the γ-ZrH(101) surface was studied in DFT (r2SCAN), where its E_vac − EF equals 3.9 eV.

Within DFT-PBEsol, the CaNi₂Ge₂(001) surface (space group I4/mmm, #139) (treated as non-magnetic) is found to have an E_vac − EF of 2.5 eV.

the TaNiGe(013) surface (space group Pnma, #62) (treated as non-magnetic) was studied in DFT (r2SCAN), where its E_vac − EF equals 4.5 eV.

Within DFT (r2SCAN), the Lu₂In(213̄0) surface (space group P6₃/mmc, #194) is found to have an E_vac − EF of 3.6 eV.

the Fe₅AlSi₄(110) surface (space group P4/mmm, #123) (treated as non-magnetic) was studied in DFT (r2SCAN), where its E_vac − EF equals 4.9 eV.

the Mo₄Ru(011̄2) surface (space group R3̄m, #166) was studied in DFT (r2SCAN), where its E_vac − EF equals 4.0 eV.

the Bi₃MgO₆(112̄0) surface (space group R3̄, #148) was studied in DFT (r2SCAN), where its E_vac − EF equals 4.7 eV.

the Ta₅B₆(081) surface (space group Cmmm, #65) was studied in DFT (r2SCAN), where its E_vac − EF equals 4.7 eV.